Simulation summary

When substitutional Nb on the Au site in Au-Al compound AuAl<sub>2</sub> (No. 225) (chemical potentials bounded by the elemental phases or spontaneous vacancy formation, competing compounds not considered) is calculated with RPBE on r2SCAN geometries (remark: not checked against measurements), the solution energy of Nb under Au-rich conditions, relative to bulk Nb is 3.56 eV and the solution energy of Nb under Al-rich conditions, relative to bulk Nb is 2.31 eV. We ran DFT (r2SCAN) on an O atom (bonded to 2 Ga and 1 Zn; 3.51 Å from the defect) at interstitial H (charge -1; as a hydroxyl; nearest metals Zn at 2.4 Å, Zn at 2.5 Å, Ga at 2.6 Å, Ga at 2.8 Å and Zn at 3.0 Å) in amorphous Ga-Zn-O with Ga:Zn = 1:1 (remark: such values missed their lab check; a learned potential made the glass; metals trap two of the electrons; includes a lasting rearrangement of the glass) and found that its ¹⁷O NMR quadrupolar coupling parameter C_Q is -5.06 MHz and its asymmetry parameter η of the electric field gradient tensor is 0.87.